First-principles data

HfTa [Pm-3m, no. 221], (001) in-plane biaxial strain of -1.5%
functional: LDA
remark: doubtful
ΔE vs. the undeformed cell: 3.437 meV per atom

HfTa2Ge2 [P4/mbm, no. 127], ε = +2% along [110], all other strain components zero
functional: PET-OMat-S (machine-learned potential)
ΔE vs. the undeformed cell: 5.714 meV per atom
uniaxial normal stress (compression negative): 5.116 GPa

ordered Ta1.5Nb0.5Mo [I4/mmm, no. 139], ε_biax = +1% in the (001) plane, all other strains zero
functional: MACE-MPA-0 (machine-learned potential)
ΔE vs. the undeformed cell: 5.741 meV per atom
mean in-plane stress σ∥ (positive = tensile): 5.179 GPa

GaB2As3 [P6_3mc, no. 186], (0001) in-plane biaxial strain of +0.5%
functional: r2SCAN
ΔE vs. the undeformed cell: 0.638 meV per atom
mean in-plane stress σ∥ (positive = tensile): 1.287 GPa

BaSiO3 [R-3m], +1.5% biaxial strain in the (0001) plane, other dimensions held
functional: HSE06
remark: doubtful: two programs disagree under PBEsol
ΔE vs. the undeformed cell: 5.433 meV per atom

SnGeSi4N8 [Pm, no. 6], under uniaxial strain of +0.5% in the [100] direction
functional: PBEsol
ΔE vs. the undeformed cell: 0.148 meV per atom
uniaxial normal stress (compression negative): 0.935 GPa

TiSn3S6Se2 [C2], +1.6% biaxial strain in the (100) plane
functional: r2SCAN
ΔE vs. the undeformed cell: 2.165 meV per atom
mean in-plane stress σ∥ (positive = tensile): 0.954 GPa

HgGaBr4 [P-1], +4.5% biaxial strain in the (001) plane
functional: PET-OMAD-S+D3(BJ) (machine-learned potential)
ΔE vs. the undeformed cell: 7.774 meV per atom
mean in-plane stress σ∥ (positive = tensile): 0.799 GPa

Zn7Cu [Fmmm, no. 69], (010) in-plane biaxial strain of -4.5%
functional: HSE06
ΔE vs. the undeformed cell: 11.56 meV per atom
mean in-plane stress σ∥ (positive = tensile): -2.296 GPa

BaCu4As2 [R-3m, no. 166], ε_biax = +1.6% in the (0001) plane, all other strains zero
functional: PET-OMat-S (machine-learned potential)
ΔE vs. the undeformed cell: 5.395 meV per atom
mean in-plane stress σ∥ (positive = tensile): 2.878 GPa

Ta2WSiC4 [P3m1, no. 156], (0001) in-plane biaxial strain of +2.25%
functional: PET-MAD-S 1.6 (machine-learned potential)
ΔE vs. the undeformed cell: 13.74 meV per atom
mean in-plane stress σ∥ (positive = tensile): 7.374 GPa

GaAlPAs [Pmm2, no. 25], ε_biax = +2.25% in the (100) plane, all other strains zero
functional: GFN1-xTB (tight binding)
ΔE vs. the undeformed cell: 10.01 meV per atom
mean in-plane stress σ∥ (positive = tensile): 3.059 GPa

CuGaSi2O6 [R3, no. 146], (0001) in-plane biaxial strain of +2%
functional: BLYP
ΔE vs. the undeformed cell: 10.29 meV per atom
mean in-plane stress σ∥ (positive = tensile): 8.213 GPa

CaY2ZrO6 [R3, no. 146], under +4.5% shear between [0001] and [11-20]
functional: SevenNet-0+D3(BJ) (machine-learned potential)
ΔE vs. the undeformed cell: 5.119 meV per atom
τ: 2.569 GPa

Pd8Te [I4/mmm, no. 139], ε = +2.25% along [110], all other strain components zero
functional: MACE-MPA-0 (machine-learned potential)
ΔE vs. the undeformed cell: 3.876 meV per atom
uniaxial normal stress (compression negative): 3.381 GPa

In2Ga2P3As [Pm], +1.5% biaxial strain in the (001) plane
functional: PBEsol
ΔE vs. the undeformed cell: 4.410 meV per atom
mean in-plane stress σ∥ (positive = tensile): 2.034 GPa

Bi8Te3 [R-3m], -1% biaxial strain in the (0001) plane
functional: PBEsol
ΔE vs. the undeformed cell: 1.462 meV per atom
mean in-plane stress σ∥ (positive = tensile): -0.682 GPa

Fe5Al6 [Immm, no. 71], ε_biax = +1% in the (010) plane, all other strains zero
functional: PBEsol
remark: doubtful
ΔE vs. the undeformed cell: 2.654 meV per atom

delafossite CuAlO2 [R-3m, no. 166], under uniaxial strain of +2% in the [0001] direction
functional: PET-MAD-S 1.6 (machine-learned potential)
ΔE vs. the undeformed cell: 6.488 meV per atom
uniaxial normal stress (compression negative): 10.37 GPa

Sc2ZrTaN4 [P2/m, no. 10], under uniaxial strain of +1.5% in the [001] direction
functional: PET-OMat-S (machine-learned potential)
ΔE vs. the undeformed cell: 2.717 meV per atom
uniaxial normal stress (compression negative): 5.173 GPa

NiRu7 [P-6m2, no. 187], (10-10) in-plane biaxial strain of -1.5%
functional: GFN1-xTB (tight binding)
ΔE vs. the undeformed cell: 6.600 meV per atom
mean in-plane stress σ∥ (positive = tensile): -5.846 GPa

Mo15Sn2Se19 [R-3c, no. 167], (0001) in-plane biaxial strain of -1%
functional: GFN1-xTB (tight binding)
ΔE vs. the undeformed cell: 0.951 meV per atom
mean in-plane stress σ∥ (positive = tensile): -0.708 GPa

dimorphite (As4S3) [Pnma], +1% biaxial strain in the (001) plane
functional: SevenNet-0+D3(BJ) (machine-learned potential)
remark: doubtful: it relaxed to a cell whose proportions differ from the given one's by over 8%
ΔE vs. the undeformed cell: 0.241 meV per atom
mean in-plane stress σ∥ (positive = tensile): 0.153 GPa

Cs2InCl5 [P4/mmm, no. 123], under uniaxial strain of +1% in the [100] direction
functional: PET-OMat-S (machine-learned potential)
ΔE vs. the undeformed cell: 0.178 meV per atom
uniaxial normal stress (compression negative): 0.149 GPa